First-principles data

With BEEF-vdW, on RPBE's structures, we obtain for the W3Mn3B4 (122) surface [Amm2] a H adsorption energy (BEEF-vdW) of -0.70 eV, a N adsorption energy (BEEF-vdW) of -1.28 eV and a BEEF-vdW adsorption energy difference (H minus N) of 0.57 eV.